Relaxed structures from a DFT study of Mg on C's site next to Sn on C's site in C (Fd-3m)

They can include metastable forms and reference structures, such as a clean host or a free molecule. Learned potentials proposed many of the starting structures, and made any amorphous part.

A periodic cell (C254MgSn), relaxed in r2SCAN:
256
Lattice="-7.1201 7.1201 7.1201 7.1201 -7.1201 7.1201 7.1201 7.1201 -7.1201" pbc="T T T"
C 6.228 6.223 -6.221
C 7.121 5.337 -5.335
C 5.339 7.119 -5.335
C 6.229 4.448 -4.449
C 4.451 6.231 -4.449
C 7.114 3.56 -3.558
C 5.341 5.339 -3.563
C 3.567 7.128 -3.56
C 2.682 2.678 -2.67
C 4.452 4.445 -2.678
C 7.993 4.455 -2.663
C 2.683 6.242 -2.675
C 6.228 6.231 -2.675
C 4.452 8.012 -2.674
C 2.671 9.789 -2.67
C 9.719 2.698 -2.605
C 3.564 1.78 -1.779
C 7.108 1.779 -1.776
C 1.803 3.581 -1.777
C 5.339 3.553 -1.787
C 3.567 5.334 -1.795
C 7.112 5.339 -1.785
C 5.34 7.116 -1.791
C 3.559 8.899 -1.785
C 1.782 10.676 -1.777
C 10.598 1.771 -1.724
C 8.851 3.564 -1.74
C 2.677 0.891 -0.883
C 6.224 0.892 -0.89
C 4.45 2.668 -0.89
C 7.98 2.67 -0.867
C 6.223 4.436 -0.901
C 2.68 4.454 -0.891
C 0.891 6.24 -0.888
C 4.449 6.207 -0.919
C 2.664 8.004 -0.906
C 9.741 0.891 -0.846
C 0.933 2.703 -0.846
C 0.002 -0.003 0.013
C 3.563 -0.002 0.004
C 7.114 0.007 0.001
C 10.658 -0.003 0.024
C 1.799 1.785 0.02
C 5.336 1.778 0.001
C 8.871 1.78 0.027
C 0.002 3.581 0.024
C 3.563 3.557 0.001
C 7.104 3.552 0.006
C 1.777 5.336 -0.002
C 5.339 5.313 -0.028
C 3.555 7.08 -0.048
C 1.761 8.897 -0.017
C 0.001 10.676 0.004
C 6.228 6.187 0.842
C 4.421 7.945 0.82
C 2.675 -0.897 0.896
C 6.236 -0.874 0.885
C 9.785 -0.889 0.902
C 0.896 0.891 0.899
C 4.45 0.89 0.892
C 7.998 0.896 0.904
C 11.561 0.89 0.903
C -0.891 2.678 0.903
C 2.679 2.669 0.9
C 6.221 2.667 0.895
C 9.784 2.67 0.899
C 4.449 4.441 0.885
C 8.008 4.439 0.886
C 0.888 4.454 0.902
C -0.897 6.242 0.904
C 2.659 6.213 0.88
C 0.873 8.004 0.885
C -0.891 9.789 0.892
C 2.658 9.76 0.879
C 0.896 11.564 0.896
C 5.348 7.065 1.699
C 3.437 8.726 1.658
C 3.571 -1.788 1.793
C 10.682 -1.78 1.784
C 7.159 -1.732 1.776
C 1.782 -0.002 1.785
C 5.341 0.005 1.781
C 8.905 0.015 1.788
C 0 1.78 1.785
C 3.563 1.779 1.785
C 7.112 1.78 1.788
C 10.677 1.784 1.788
C -1.785 3.562 1.788
C 1.779 3.557 1.784
C 5.335 3.553 1.779
C 8.9 3.556 1.783
C -0.016 5.334 1.788
C 3.553 5.33 1.774
C 7.122 5.316 1.759
C -1.781 7.128 1.788
C 1.731 7.08 1.776
C -0.006 8.899 1.781
C -1.78 10.676 1.785
C 1.787 10.668 1.793
C 6.294 -2.6 2.642
C 2.599 7.945 2.642
C 2.658 -2.659 2.701
C 9.798 -2.664 2.67
C 0.882 -0.883 2.674
C 4.452 -0.883 2.673
C 8.032 -0.861 2.67
C -0.892 0.891 2.672
C 2.671 0.89 2.671
C 6.227 0.894 2.673
C 9.794 0.898 2.673
C -2.67 2.669 2.673
C 0.888 2.668 2.672
C 4.45 2.667 2.671
C 8.008 2.669 2.673
C -0.899 4.445 2.673
C 2.663 4.441 2.67
C 6.229 4.437 2.663
C -2.67 6.231 2.673
C 0.86 6.207 2.67
C 4.442 6.217 2.663
C -0.895 8.012 2.673
C -2.668 9.789 2.671
C 0.882 9.787 2.673
C 5.328 5.318 3.549
C 7.175 -3.479 3.569
C 1.761 -1.762 3.563
C 5.341 -1.757 3.562
C 8.926 -1.752 3.561
C -0.004 0.003 3.558
C 3.559 0.005 3.562
C 7.123 0.011 3.561
C -1.781 1.78 3.559
C 1.78 1.778 3.557
C 5.339 1.781 3.56
C 8.9 1.783 3.562
C -3.557 3.556 3.561
C -0.009 3.553 3.56
C 3.557 3.553 3.557
C 7.12 3.555 3.56
C -1.784 5.339 3.562
C 1.751 5.313 3.561
C -3.556 7.119 3.56
C -0.012 7.116 3.561
C 3.478 7.065 3.569
C -1.782 8.9 3.56
C 1.756 8.898 3.562
C -3.554 10.682 3.557
C 3.437 -3.438 3.735
C 8.052 -2.622 4.449
C 0.888 0.892 4.445
C 4.452 0.894 4.449
C 8.009 0.895 4.449
C -0.893 2.667 4.446
C 2.674 2.667 4.442
C 6.228 2.668 4.449
C 0.878 4.436 4.445
C 8.016 4.442 4.449
C -4.443 6.223 4.449
C -0.896 6.231 4.449
C 2.621 6.187 4.449
C 6.22 6.169 4.442
C -2.669 8.011 4.449
C -0.895 9.787 4.449
C 6.315 -4.217 4.536
C 4.421 -2.6 4.515
C 2.664 -0.874 4.457
C 6.233 -0.876 4.454
C -2.67 4.448 4.45
C 4.441 4.437 4.451
C 4.216 7.924 4.536
C 0.875 8.006 4.454
C 7.128 -1.757 5.349
C 1.78 0.007 5.335
C 5.34 0.011 5.344
C 8.9 0.005 5.334
C 0.003 1.779 5.329
C 3.567 1.78 5.333
C 7.116 1.783 5.337
C -1.78 3.56 5.335
C 1.785 3.552 5.325
C 5.339 3.555 5.341
C -3.557 5.337 5.343
C -0.006 5.339 5.334
C 3.538 5.316 5.343
C 7.122 5.327 5.343
C -5.328 7.117 5.343
C -1.784 7.123 5.337
C 1.756 7.112 5.349
C 7.195 -5.242 5.416
C 5.348 -3.479 5.396
C 3.555 -1.732 5.381
C 5.241 7.044 5.416
C 4.442 -4.443 6.243
C 2.659 -2.66 6.247
C 0.891 -0.892 6.22
C -0.887 0.886 6.216
C 2.683 0.896 6.219
C 6.228 0.895 6.23
C -2.668 2.667 6.224
C 0.912 2.67 6.202
C 4.451 2.669 6.23
C 8.002 2.666 6.223
C -4.445 4.444 6.237
C 2.665 4.439 6.229
C 6.228 4.442 6.237
C -0.885 4.455 6.214
C -2.667 6.237 6.223
C 0.879 6.228 6.232
C 6.22 -6.221 6.291
C 6.228 -2.622 6.274
C 4.449 -0.861 6.253
C 4.416 6.186 6.274
C 5.328 -5.329 7.142
C 3.553 -3.554 7.131
C 1.777 -1.778 7.124
C 5.339 -1.752 7.147
C 0.007 -0.008 7.097
C 3.567 0.015 7.126
C 7.112 0.005 7.121
C -1.779 1.778 7.097
C 1.806 1.78 7.092
C 5.341 1.783 7.121
C -3.549 3.548 7.129
C 0.039 3.564 7.072
C 3.562 3.556 7.121
C -5.336 5.335 7.125
C 1.783 5.342 7.118
C 5.334 5.32 7.14
C -1.778 5.358 7.103
C -0.826 2.698 7.94
C 4.449 -2.664 8.019
C 2.68 -0.889 8.006
C 0.932 0.891 7.962
C 4.452 0.898 8.015
C 2.678 2.67 8.005
C 4.45 4.44 8.02
C -2.641 4.461 7.999
C 0.906 4.46 8
C 0.054 1.771 8.819
C -1.606 3.683 8.778
C 3.563 -1.78 8.903
C 1.803 -0.003 8.879
C 3.567 1.784 8.899
C 1.79 3.566 8.894
C -0.805 0.804 9.557
C 2.679 -2.68 9.791
C 0.933 -0.934 9.757
C 2.682 0.89 9.783
C 0.902 2.677 9.783
Sn -2.407 2.406 10.055
C 0.075 -0.076 10.583
C 1.799 -1.8 10.675
C 1.801 1.791 10.669
Mg -1.102 1.101 11.359
C 0.95 0.899 11.562
C 0.889 -0.89 13.35

A periodic cell (C254MgSn, charge -1, net moment 1 μB), relaxed in r2SCAN:
256
Lattice="-7.1201 7.1201 7.1201 7.1201 -7.1201 7.1201 7.1201 7.1201 -7.1201" pbc="T T T"
C 7.121 5.345 -5.346
C 4.456 6.235 -4.455
C 3.571 3.565 -3.564
C 7.115 3.562 -3.562
C 5.344 5.343 -3.567
C 3.571 7.13 -3.565
C 2.69 2.685 -2.667
C 4.457 4.45 -2.68
C 7.997 4.453 -2.665
C 2.688 6.246 -2.678
C 6.23 6.232 -2.676
C 4.454 8.014 -2.675
C 2.67 9.792 -2.671
C 9.728 2.69 -2.61
C 3.569 1.783 -1.779
C 7.109 1.779 -1.777
C 1.828 3.604 -1.771
C 5.342 3.556 -1.788
C 3.577 5.344 -1.795
C 7.115 5.339 -1.785
C 5.343 7.118 -1.79
C 3.56 8.901 -1.785
C 1.779 10.68 -1.778
C 10.609 1.749 -1.739
C 8.857 3.559 -1.744
C 2.684 0.895 -0.88
C 6.225 0.89 -0.891
C 9.747 0.883 -0.854
C 4.455 2.669 -0.892
C 7.985 2.669 -0.869
C 6.227 4.439 -0.9
C 2.696 4.469 -0.893
C 0.893 6.244 -0.89
C 4.454 6.213 -0.918
C 8.011 6.227 -0.897
C 2.666 8.007 -0.905
C 6.231 8.005 -0.9
C 4.451 9.787 -0.893
C 0.979 2.745 -0.837
C 0.027 0.035 0.017
C 3.566 -0.002 0.005
C 7.115 0.004 0.001
C 1.819 1.797 0.029
C 5.34 1.776 -0.001
C 8.877 1.776 0.021
C 0.015 3.599 0.033
C 3.571 3.561 0
C 7.108 3.551 0.005
C 1.782 5.344 -0.003
C 5.343 5.318 -0.025
C 8.899 5.34 0.004
C 3.558 7.084 -0.045
C 7.126 7.112 -0.016
C 1.761 8.9 -0.018
C 5.34 8.897 -0.016
C -0.001 10.679 0.001
C 3.57 10.668 0.011
C 4.421 7.949 0.829
C 2.678 -0.896 0.898
C 6.236 -0.877 0.887
C 9.788 -0.889 0.895
C 13.35 -0.878 0.879
C 0.921 0.894 0.917
C 4.454 0.888 0.893
C 8.001 0.894 0.901
C 11.581 0.89 0.882
C -0.886 2.702 0.921
C 2.691 2.672 0.905
C 6.223 2.662 0.89
C 9.789 2.668 0.894
C 4.452 4.44 0.881
C 8.01 4.44 0.887
C 0.893 4.464 0.906
C -0.898 6.244 0.904
C 2.657 6.216 0.876
C 6.228 6.193 0.852
C 0.868 8.005 0.879
C 2.659 9.761 0.882
C 0.895 11.568 0.893
C 5.346 7.068 1.716
C 3.438 8.732 1.665
C 3.573 -1.791 1.794
C 10.684 -1.779 1.779
C 7.158 -1.736 1.779
C 1.797 0.001 1.795
C 5.343 0.003 1.782
C 8.908 0.013 1.784
C 12.464 0.004 1.774
C 0.007 1.787 1.791
C 3.57 1.777 1.788
C 7.115 1.778 1.785
C 10.687 1.782 1.776
C 5.338 3.543 1.77
C -1.78 3.574 1.798
C 1.782 3.558 1.786
C 8.902 3.556 1.781
C -0.017 5.339 1.79
C 3.549 5.325 1.766
C 7.12 5.316 1.762
C -1.783 7.129 1.788
C 1.72 7.082 1.765
C -0.008 8.9 1.778
C -1.78 10.679 1.78
C 1.788 10.669 1.791
C 6.307 7.93 2.495
C 6.293 -2.605 2.647
C 6.224 4.423 2.649
C 4.428 6.204 2.65
C 8.041 6.194 2.649
C 2.583 7.941 2.624
C 2.664 -2.664 2.701
C 9.801 -2.662 2.669
C 0.886 -0.882 2.673
C 4.454 -0.886 2.675
C 8.035 -0.862 2.668
C -0.889 0.894 2.67
C 2.679 0.887 2.679
C 6.23 0.892 2.673
C 9.8 0.899 2.666
C -2.668 2.672 2.671
C 0.89 2.668 2.676
C 4.452 2.661 2.67
C 8.01 2.668 2.671
C 2.66 4.437 2.669
C 9.796 4.443 2.672
C -0.901 4.452 2.68
C -2.671 6.232 2.674
C 0.854 6.208 2.667
C -0.896 8.013 2.673
C -2.667 9.792 2.67
C 0.882 9.788 2.671
C -0.889 11.574 2.665
Sn 4.746 9.475 2.975
C 5.318 5.289 3.523
C 3.437 7.05 3.534
C 7.168 7.059 3.477
C 7.18 -3.479 3.575
C 1.765 -1.766 3.562
C 5.344 -1.76 3.564
C 8.93 -1.748 3.56
C -0.003 0.003 3.556
C 3.564 0.003 3.566
C 7.126 0.011 3.56
C -1.78 1.78 3.558
C 1.781 1.775 3.561
C 5.341 1.778 3.561
C 8.904 1.784 3.558
C 3.552 3.542 3.555
C -3.558 3.557 3.561
C -0.012 3.552 3.563
C 7.118 3.554 3.557
C -1.785 5.343 3.566
C 1.738 5.305 3.558
C 8.912 5.325 3.559
C -3.557 7.121 3.562
C -0.014 7.117 3.561
C -1.781 8.902 3.56
C 1.754 8.895 3.557
C 3.449 -3.449 3.727
C 0.888 0.888 4.447
C 8.012 0.896 4.447
C -0.895 2.665 4.448
C 2.668 2.659 4.444
C 6.228 2.666 4.448
C 0.869 4.429 4.446
C 4.428 4.418 4.444
C 8.007 4.448 4.45
C 6.165 6.143 4.424
C 2.6 6.171 4.441
C -2.668 8.013 4.45
Mg 6.013 8.192 4.407
C -0.893 9.789 4.447
C 6.336 -4.219 4.548
C 4.426 -2.606 4.513
C 8.061 -2.616 4.451
C 2.666 -0.877 4.458
C 6.235 -0.876 4.454
C 4.454 0.891 4.451
C -2.672 4.449 4.452
C -4.444 6.227 4.452
C -0.898 6.231 4.451
C 4.185 7.867 4.492
C 0.873 8.005 4.452
C 5.079 6.884 5.246
C 7.131 -1.753 5.349
C 1.779 0.004 5.338
C 5.341 0.011 5.345
C 8.903 0.008 5.332
C -0.001 1.774 5.333
C 3.564 1.777 5.335
C 7.117 1.783 5.335
C 1.77 3.537 5.329
C -1.782 3.558 5.338
C 5.334 3.551 5.338
C -3.558 5.337 5.344
C -0.01 5.336 5.336
C 3.501 5.278 5.345
C 7.102 5.336 5.34
C -5.327 7.123 5.345
C -1.783 7.123 5.339
C 1.751 7.105 5.345
C 5.359 -3.479 5.396
C 3.558 -1.736 5.379
C 7.244 -5.196 5.464
C 4.459 -4.451 6.238
C 2.663 -2.664 6.246
C 2.679 0.893 6.223
C 6.227 0.895 6.228
C 0.902 2.661 6.206
C 4.448 2.666 6.23
C 8.001 2.668 6.222
C -4.447 4.446 6.238
C 2.641 4.415 6.227
C 6.223 4.444 6.233
C -0.887 4.451 6.219
C -2.666 6.235 6.226
C 0.876 6.224 6.232
C 4.38 6.15 6.245
C 6.234 -2.617 6.276
C 4.448 -0.863 6.254
C 6.38 -6.07 6.368
C 5.369 -5.307 7.145
C 3.56 -3.56 7.125
C 5.34 -1.75 7.147
C 3.565 0.013 7.128
C 7.11 0.007 7.118
C 1.799 1.776 7.099
C 5.339 1.783 7.121
C 0.034 3.559 7.08
C 3.556 3.551 7.12
C -5.339 5.341 7.122
C 1.778 5.336 7.118
C 5.329 5.327 7.124
C -1.779 5.353 7.108
C 3.545 7.11 7.128
C 4.451 -2.664 8.02
C 2.677 -0.889 8.01
C 0.925 0.889 7.975
C 4.451 0.898 8.016
C -0.831 2.694 7.953
C 2.676 2.668 8.008
C 6.228 2.671 8.01
C 4.45 4.443 8.014
C -2.641 4.454 8.007
C 0.903 4.457 8.004
C 0.048 1.768 8.84
C -1.616 3.669 8.795
C 3.561 -1.78 8.904
C 1.797 -0.003 8.887
C 3.565 1.783 8.9
C 1.79 3.565 8.897
C 2.681 0.892 9.787
C 0.904 2.679 9.79
C 1.803 1.794 10.676
C 0.954 0.913 11.576
C 0.882 -0.877 13.348
